Calculated properties

formula & space group & case & theory & remark & result & experimental value \\
\hline
Sn$_2$Ga$_2$Zn$_2$Sb$_5$As & C2 & - & GAM & - & atomic volume 32.6 Å^3/atom & - \\
InPt$_2$Y & Fm$\bar{3}$m & keeping the ScPt$_2$In lattice & SCAN & - & density of states within about 0.2 eV of the Fermi energy 0.390 states/eV per atom; avg. Fermi velocity v$_F$ 9.224 10⁵ m/s & - \\
BaPdAgSnGe & Imm2 & - & PBEsol & - & softest optical mode frequency at q = 0 (negative if unstable) -27.25 1/cm & - \\
Bi$_2$Na$_3$Rb$_2$Cs & R$\bar{3}$m & - & vdW-DF3-opt2 & - & atomic volume 43.9 Å^3/atom & - \\
Y4AsP2Se & P2/m & - & PBEsol & - & θ$_D$ from elastic constants 394.3 K & - \\
ordered CdS0.25Se0.25Te0.5 & R3m & (0001) plane strained biaxially by -1% & HSE06 & - & calculated E$_{gap}$ 0.87 eV & - \\
SnScIO$_6$ & P312 & -1.2% (0001) biaxial strain & r2SCAN & - & low-frequency dielectric constant 57.3 & - \\
Ti$_2$N$_2$O & I4/mmm & keeping the Hf$_2$N$_2$O lattice & PBEsol & doubtful & one-third of the trace of the high-frequency dielectric tensor 9.735; orientationally averaged refractive index in the long-wavelength limit 3.120 & - \\
CdZn$_2$O$_3$ & Immm & - & RPA@r2SCAN & - & enthalpy of formation -1.47 eV atom⁻¹ & - \\
ferroelectric TaLiO$_3$ & R3c & -1.5% uniaxial strain parallel to [0001] & r2SCAN & - & softest optical mode frequency at q = 0 (negative if unstable) 143.9 1/cm; orientation-averaged phonon thermal conductivity at 300 K 7.144 W m⁻¹ K⁻¹; κ$_L$ perpendicular to c at 300 K 6.291 W m⁻¹ K⁻¹; κ$_l$,avg (300 K, no isotope scattering) 7.160 W m⁻¹ K⁻¹ & unstrained TaLiO3 (trigonal, R3c): thermal conductivity 4.4 W/(m K) \\
Cd$_3$BeSe$_4$ & I$\bar{4}$2m & - & HSE06 & - & calculated smallest valence-to-conduction band gap at the same k-point 2.016 eV & - \\
AlInLi$_2$Se$_2$S$_2$ & C2 & - & mBEEF & doubtful: it includes the strain energy of another functional's geometry & enthalpy of formation -1.21 eV atom⁻¹ & - \\
Pd4Ni & Immm & - & PBEsol & without LO-TO splitting & maximum zone-center phonon frequency (no LO-TO splitting) 224 1/cm & - \\
TaBaN$_3$ & Cmcm & - & PBEsol & - & enthalpy of formation -0.86 eV atom⁻¹ & - \\
MgZnGe & F-43m & - & r2SCAN+rVV10 & - & enthalpy of formation -0.08 eV atom⁻¹ & - \\
BiCa$_2$SbO$_6$ & R3 & - & QSGW & - & calculated E$_{gap}$ 4.81 eV & - \\